| Crystal | Space group | Method | γ_surf [J m⁻²] |
|---|---|---|---|
| trigonal PbS6Sn2(0001) slab | P-31m | r²SCAN+rVV10 | 0.14 |